Computed values

GGA-PBEsol run on LiFeZr2O6 (R3) finished: net magnetic moment μ = 0.50 μ_B/atom
r2SCAN+D3(BJ) run on CaMgY4O8 (Amm2) finished: average electron effective mass = 0.87 m₀
PET-OMAD-S+D3(BJ) (machine-learned potential) run on AlB3N4 (P-43m), uniaxial strain ε = -0.5% along [110] finished: volume per atom = 6.9 Å^3/atom
GGA-PBEsol run on Ba4Te3O (Pm-3m) finished: volume per atom = 38.1 Å^3/atom
GGA-PBEsol run on Hf2NbNi6Ga3 (Immm) finished: ρ = 10.51 g/cm^3, ⟨dNN⟩ = 2.549 Å, a-axis lattice constant = 4.232 Å, cell parameter along the b axis = 5.959 Å, c = 12.68 Å, mean bond length at the Nb site for 8-fold coordination = 2.525 Å
optB88-vdW run on ZnTaPt2 (Pmm2) finished: electronic density of states near the Fermi level (within about 0.2 eV) = 0.564 states/eV per atom, Fermi velocity averaged over the Fermi surface = 4.717 10⁵ m/s
r²SCAN run on Cu2CdSiSSe3 (Cm), uniaxial strain ε = +0.8% along [100] finished: volume per atom = 21.6 Å^3/atom
SevenNet-0+D3(BJ) (machine-learned potential) run on Cs2Cd2SSe2 (C2/m), +1% biaxial strain in the (100) plane finished: volume per atom = 33.8 Å^3/atom
HSE06 run on SrW2O6 (C2/m) finished: computed direct band gap = 2.627 eV
HSE06 run on VAgAl2 (P4/mmm) finished: volume per atom = 15.2 Å^3/atom
r²SCAN run on V2Sn (I4/mmm) finished: wavenumber of the lowest-lying optical phonon at the Brillouin zone centre (negative if imaginary) = 182.5 1/cm
LDA run on Ge3Si2C (P3m1), under biaxial strain of -0.5% in the (10-10) plane finished: electronic density of states near the Fermi level (within about 0.2 eV) = 0.094 states/eV per atom, strain energy = 0.642 meV/atom, average of the two in-plane principal stresses (tension taken as positive) = -1.053 GPa
rev-vdW-DF2 run on CaRhP (P6_3/mmc) finished: volume per atom = 19.3 Å^3/atom
Stillinger-Weber (force field) run on Cd6SSe4Te (P3m1) finished: bulk modulus B = 52 GPa
HSE06 run on Hf2Zr2O (P4/mmm) finished: electronic density of states near the Fermi level (within about 0.2 eV) = 0.532 states/eV per atom
SevenNet-0 (machine-learned potential) run on SrNb2S6 (C2/m) finished: wavenumber of the lowest-lying optical phonon at the Brillouin zone centre (negative if imaginary) = -29.16 1/cm